DFT results

Calculations on cadmium replacing gallium (site 2 of 2) in In2GaSe3 in P1, #1 (1 of 6 replaced) with MACE-MPA-0+D3(BJ) (machine-learned potential) yield a substitutional energy of 0.70 eV.
Calculations on bismuth replacing germanium (next to 3 Se and 3 Te) in Ge3SSeTe in Cm, #8 (-1.5% biaxial strain in the (11-20) plane, 1/12 doping) with PET-MAD-S 1.6 (machine-learned potential) yield a substitutional energy of 0.22 eV.
With vdW-DF-cx, we obtain for tin replacing phosphorus in ordered InAs0.25P0.75 in P-43m, #215 (1 of 12 replaced) (remark: doubtful: it includes the strain energy of another functional's geometry) a substitutional energy of 1.42 eV.
Calculations on aluminum replacing germanium in GeCu2O4 in Fddd, #70 (1 of 4 replaced) with PET-OMat-S (machine-learned potential) yield a substitutional energy of -2.45 eV.
Calculations on chlorine replacing sulfur (site 3 of 3) in ordered SnS1.5Se0.5 in P3m1, #156 (1 of 12 replaced) with PBE+D3 (remark: doubtful: it includes the strain energy of another functional's geometry) yield a substitutional energy of -0.57 eV.
Calculations on tin replacing lead in Li4Au2GaPb in R3m, #160 (1 of 4 replaced) with RPBE+D3 (remark: doubtful: it includes the strain energy of another functional's geometry) yield a substitutional energy of -0.43 eV.
With PET-OMat-S (machine-learned potential), we obtain for lead replacing aluminum in GaAlO3 in R-3, #148 (1 of 8 replaced) a substitutional energy of 7.73 eV.
Calculations on Pd substituting for Co in ScZrCo4 in F-43m (1 in 16) with DFT (PBEsol) yield a substitutional energy of -0.09 eV.
Calculations on lead replacing indium in ordered Al0.5In0.5 in P4/mmm, #123 (1 of 16 replaced) with DFT (r2SCAN) (remark: doubtful) yield a substitutional energy of 0.30 eV.
With PBE+D3, we obtain for bismuth replacing tin in barium hexafluorostannate (BaSnF6) in R-3, #148 (1 of 4 replaced) (remark: doubtful: it includes the strain energy of another functional's geometry) a substitutional energy of 2.75 eV.
With PET-OMat-S (machine-learned potential), we obtain for carbon replacing silicon in silica (SiO2) in R32, #155 (1 of 9 replaced) a substitutional energy of 6.12 eV.
Calculations on Ag substituting for Ru in RuPt in R-3m (under +1% of biaxial strain in the (0001) plane ({111} on the underlying cubic axes), 1 in 16) with DFT (PBEsol) yield a substitutional energy of 0.33 eV.
Calculations on indium replacing tin in SnSi2Ge3 in I-4m2, #119 (1 of 5 replaced) with DFT (LDA) yield a substitutional energy of 0.54 eV.
With PBEsol+D3(BJ), we obtain for P substituting for O in Cu2O in Pn-3m (1 in 8) (remark: doubtful: it includes the strain energy of another functional's geometry) a substitutional energy of 2.54 eV.
With DFT (r2SCAN), we obtain for aluminum replacing silicon (site 2 of 2) in ordered Si0.5Ge0.5 in P63mc, #186 (1 of 16 replaced) a substitutional energy of 0.52 eV.
With PET-OMat-S (machine-learned potential), we obtain for indium replacing zirconium in ordered Hf0.5Zr0.5O2 in Cmmm, #65 (1 of 4 replaced) a substitutional energy of 7.52 eV.
Calculations on potassium replacing barium in Cs2BaHfS4 in P-3m1, #164 (1 of 4 replaced) with DFT (PBE) yield a substitutional energy of 2.99 eV.
Calculations on cadmium replacing aluminum (4-fold site) in PtCuAl4 in R-3m, #166 (1 of 16 replaced) with PET-OMAD-S (machine-learned potential) yield a substitutional energy of 1.17 eV.
Calculations on phosphorus replacing sulfur (site 2 of 3) in ordered SnS1.75Se0.25 in R3m, #160 (1 of 14 replaced) with TPSS (remark: doubtful: it includes the strain energy of another functional's geometry) yield a substitutional energy of 2.10 eV.
With r²SCAN+rVV10, we obtain for palladium replacing cobalt in C15 TaCo2 (1 of 16 replaced) (remark: doubtful) a substitutional energy of 0.51 eV.
With PET-OMat-S (machine-learned potential), we obtain for aluminum replacing gallium (site 1 of 2) in ScInGa2O6 in R3, #146 (1 of 8 replaced) a substitutional energy of -2.87 eV.
With PBE+D4, we obtain for antimony replacing magnesium (site 1 of 3) in Mg3PAs in Pm, #6 (1 of 18 replaced) (remark: doubtful: it includes the strain energy of another functional's geometry) a substitutional energy of 2.99 eV.
Calculations on B substituting for C in Zr2CN in R-3m (1 in 8) with DFT (PBEsol) yield a substitutional energy of 1.04 eV.
Calculations on bismuth replacing tungsten (next to 6 Se) in W2Mo2S3Se5 in P3m1, #156 (1 of 6 replaced) with PET-OMat-S+D3(BJ) (machine-learned potential) yield a substitutional energy of 4.72 eV.
Calculations on arsenic replacing selenium in B1 lead selenide (1 of 16 replaced) with WC (remark: doubtful: it includes the strain energy of another functional's geometry) yield a substitutional energy of 1.69 eV.
Calculations on selenium replacing tellurium in Zr6FeTe2 in P31m, #157 (1 of 6 replaced) with DFT (r2SCAN) yield a substitutional energy of -0.58 eV.
Calculations on O substituting for N (site 2 of 6) in AlInN2 in P3m1 (1 in 24) with PBE+D3(BJ) (remark: doubtful) yield a substitutional energy of -1.94 eV.
Calculations on tin replacing gallium (site 2 of 4) in Ca3Ga8 in C2/m, #12 (1 of 24 replaced) with PET-OMat-S (machine-learned potential) yield a substitutional energy of 0.16 eV.
Calculations on fluorine replacing oxygen (6-fold site) in BST50 (BaSrTi2O6) in I4mm, #107 (1 of 18 replaced) with DFT (LDA) (remark: doubtful: it includes the strain energy of another functional's geometry) yield a substitutional energy of -0.64 eV.
Calculations on aluminum replacing silicon in silicon carbide (SiC) in I-4m2, #119 (+0.5% biaxial strain in the (001) plane, 1/16 doping) with DFT (LDA) (remark: doubtful: it includes the strain energy of another functional's geometry) yield a substitutional energy of 1.72 eV.
Calculations on substitutional aluminum in germanium-IV (1 of 32 replaced) with LAK (remark: doubtful: it includes the strain energy of another functional's geometry) yield a substitutional energy of 0.26 eV.
Calculations on As substituting for Se in Sn4S5Se2Te in Cm (1 in 4) with AM05 (remark: doubtful: it includes the strain energy of another functional's geometry) yield a substitutional energy of 1.38 eV.